When a substitutional As impurity at the O site in B4 ZnO is calculated with r2SCAN with HSE06 band edges (remark: the host's gap may be too narrow; this method missed its lab check), the (0/+1) thermodynamic transition level above the valence band edge is 1.41 eV, the donor ionization energy (0/+1) is 1.13 eV, the acceptor ionization energy (-1/0) is 2.00 eV and the (-1/0) thermodynamic transition level below the conduction band edge is 0.54 eV. Experiment gives ZnO (P63mc) a defect level above the valence band of 0.12 eV (for As, acceptor, activation energy) and a defect level above the valence band of 119 meV (for As, acceptor activation energy).

When a vacant O site in alpha-Al₂O₃ (net spin 0 μB at charge +2 and 1 μB at charge +1) is calculated with HSE06, the (+1/+2) thermodynamic transition level above the valence band edge is 3.48 eV and the (+1/+2) thermodynamic transition level below the conduction band edge is 4.63 eV.

When interstitial Ru in zinc-blende GaP (F-43m) is calculated with DD-RSH-CAM (remark: a lower state may be missing; less sure for a partly filled d or f shell; a charge may not be stable; this method missed its lab check), the (-2/0) thermodynamic transition level above the valence band edge is 2.14 eV and the (-2/0) thermodynamic transition level below the conduction band edge is 0.17 eV.

When a substitutional B impurity at the Ti site in rutile TiO₂ (P4₂/mnm) is calculated with HSE06 (remark: the host's gap is unsure; not checked against measurements), the (+2/+3) thermodynamic transition level above the valence band edge is 0.95 eV, the (+2/+3) thermodynamic transition level below the conduction band edge is 2.46 eV, the (-1/+2) thermodynamic transition level above the valence band edge is 0.96 eV and the (-1/+2) thermodynamic transition level below the conduction band edge is 2.45 eV.

We ran G0W0@r2SCAN + r2SCAN relaxation energies on a Ru interstitial in BN (F4̄3m) (remark: a lower state may be missing; not converged with the cell's size; less sure for a partly filled d or f shell; the host's gap may be too narrow; not checked against measurements) and found that its acceptor ionization energy (-1/0) is 5.21 eV and its (-2/-1) thermodynamic transition level above the valence band edge is 5.87 eV.

When a substitutional Pt impurity at the Al site in wurtzite AlN (P6₃mc) is calculated with G0W0@r2SCAN + r2SCAN relaxation energies (remark: spin-orbit coupling matters here, and is left out; less sure for a partly filled d or f shell; a charge may not be stable; an unsure finite-size correction; the host's gap may be too narrow; not converged with the cell's size; not checked against measurements), the (+2/+3) thermodynamic transition level above the valence band edge is 0.14 eV.

We ran dielectric-dependent range-separated hybrid r2SCAN on N on S's site in free-standing monolayer 1T-ZrS2 (remark: a shallow level, mostly set by the cell's size; depends on the cell's size; one charge is never the lowest in HSE06 (negative U); such values missed their lab check) and found that its acceptor ionization energy (-1/0) is 0.61 eV, its (-1/0) thermodynamic transition level below the conduction band edge is 2.25 eV and its ε(0/-1) − E_vac is -6.90 eV.

We ran dielectric-dependent range-separated hybrid r2SCAN on As substitutional at the S site of freestanding single-layer 1T-PtS₂ (remark: such values missed their lab check) and found that its (0/+1) thermodynamic transition level above the valence band edge is 0.37 eV, its donor ionization energy (0/+1) is 2.79 eV, its ε(+1/0) − E_vac is -6.90 eV, its acceptor ionization energy (-1/0) is 1.51 eV, its (-1/0) thermodynamic transition level below the conduction band edge is 1.65 eV and its ε(0/-1) − E_vac is -5.76 eV.

When indium adatom on free-standing single-layer phosphorene is calculated with r2SCAN+rVV10 (remark: depends on the cell's size; a carrier spreads over the cell; such values missed their lab check), the (0/+1) thermodynamic transition level above the valence band edge is 0.59 eV, the donor ionization energy (0/+1) is 0.44 eV and the ε(+1/0) − E_vac is -4.61 eV.

When an Al interstitial in monoclinic ZrO₂ (P2₁/c) is calculated with DD-RSH-CAM (remark: a lower state may be missing; this method missed its lab check), the (+1/+3) thermodynamic transition level above the valence band edge is 5.04 eV and the (+1/+3) thermodynamic transition level below the conduction band edge is 1.25 eV.

When monolayer 2H-MoTe₂:V (free-standing), V on the Mo site with an adjacent vacancy of Te is calculated with dielectric-dependent range-separated hybrid r2SCAN (remark: such values missed their lab check), the (-2/-1) thermodynamic transition level above the valence band edge is 1.66 eV, the (-2/-1) thermodynamic transition level below the conduction band edge is 0.25 eV and the ε(-1/-2) − E_vac is -3.74 eV.

We ran DD-r2SCAN on Al on C's site next to As on C's site in C (Fd-3m) (in its lowest form at each charge) (remark: the pair may not be bound) and found that its (0/+1) thermodynamic transition level above the valence band edge is 1.27 eV, its pressure derivative of the (+1/0) level position above the valence-band maximum is 9 meV/GPa and its pressure coefficient of EC − ε(+1/0) is -4 meV/GPa.

We ran DD-RSH-CAM on a substitutional W impurity at the La site in hexagonal La₂O₃ (remark: spin-orbit coupling matters here, and is left out; less sure for a partly filled d or f shell; r2SCAN misplaces the host's 4f levels; a charge may not be stable; the host's gap may be too wide) and found that its (-2/-1) thermodynamic transition level above the valence band edge is 5.33 eV, its (-2/-1) thermodynamic transition level below the conduction band edge is 0.95 eV, its (-3/-2) thermodynamic transition level above the valence band edge is 5.48 eV and its (-3/-2) thermodynamic transition level below the conduction band edge is 0.80 eV.

We ran r2SCAN with HSE06 band edges on a substitutional Zn impurity at the C site in 3C-SiC (F4̄3m) (remark: an unsure finite-size correction; a charge may not be stable) and found that its (+3/+4) thermodynamic transition level above the valence band edge is 0.40 eV, its (+3/+4) thermodynamic transition level below the conduction band edge is 1.82 eV, its (+2/+3) thermodynamic transition level above the valence band edge is 0.60 eV and its (+2/+3) thermodynamic transition level below the conduction band edge is 1.63 eV.

We ran rev-vdW-DF2 on Hf adatom on a freestanding 2H-WS₂ monolayer (remark: such values missed their lab check) and found that its (+1/+2) thermodynamic transition level above the valence band edge is -0.51 eV, its (+1/+2) thermodynamic transition level below the conduction band edge is 2.37 eV and its ε(+2/+1) − E_vac is -6.44 eV.

When a Te-vacancy complex in diamond cubic Si (net spin 1 μB at charge +1 and 2 μB at charge 0) is calculated with HSE06 (remark: the spin is unsure), the (0/+1) thermodynamic transition level above the valence band edge is 0.51 eV and the donor ionization energy (0/+1) is 0.63 eV.